Computed values

Within G0W0@HSE06 with spin-orbit coupling, HfSe (space group Pnma) (start: HSE06) is found to have a margin of the class by G0W0 of 1.51 eV, an inversion energy by G0W0 (negative if inverted) of 1.51 eV and a lasting inversion energy by G0W0 of 1.51 eV.